According to HSE06, CuMoFe2Pt4 in P4/mmm has a total magnetic moment per atom of 0.95 μ_B/atom. At the PBEsol level, Nd₂MnReSn₂ in #115 (at p = 4.5 GPa) (remark: doubtful) shows a total magnetic moment per atom of 0.69 μ_B/atom. According to TM, IrAuF₆ in #148 has a total magnetic moment per atom of 0.25 μ_B/atom. According to HSE06+D3, CuAs₂O₆ in #2 (uniaxial strain ∥ [010]: -2.4%) has a total magnetic moment per atom of 0.11 μ_B/atom. At the PBEsol+SOC level, Ti3Cr2C2N3 in I4mm (at 12 GPa) shows a total magnetic moment per atom of 0.27 μ_B/atom. At the r2SCAN level, FePd₄Ni₄ in #139 (-1.5% equibiaxial strain in (110)) shows a total magnetic moment per atom of 0.84 μ_B/atom. At the rMS-RPBEl level, Ni₂Pt in #164 (at the lattice parameters of Ir₂Pt) shows a total magnetic moment per atom of 0.66 μ_B/atom. At the LDA level, YCrFeCoC in #47 shows a total magnetic moment per atom of 0.30 μ_B/atom. At the r2SCAN level, MnGe₂ in #140 shows a total magnetic moment per atom of 0.70 μ_B/atom. According to PBEsol+SOC, β-ferric oxide has a total magnetic moment per atom of 1.54 μ_B/atom. Measurements on Fe2O3 (γ (cubic, spinel type), Fd-3m) find a saturation moment per atom of 0.478 μB (at saturation). At the HSE06 level, Yb2NiPdSb2 in P-4m2 (remark: 4f moments left out) shows a total magnetic moment per atom of 0.00 μ_B/atom. According to HSE06, Zr₂Mo₂CrC₅ in #160 (uniaxial strain ∥ [0001]: +2%) has a total magnetic moment per atom of 0.21 μ_B/atom. According to r2SCAN, CoPt₃Ni₂Ta₃ in #44 has a total magnetic moment per atom of 0.30 μ_B/atom. At the mBEEF level, FeCo₅Al₄ in #123 (at p = 20 GPa) shows a total magnetic moment per atom of 0.55 μ_B/atom. According to TM, La₂MnZnAs₂O₂ in #115 has a total magnetic moment per atom of 0.00 μ_B/atom. At the rMS-RPBEl level, CoTaMo₄ in #65 (at the lattice parameters of TiTaMo₄) shows a total magnetic moment per atom of 0.36 μ_B/atom.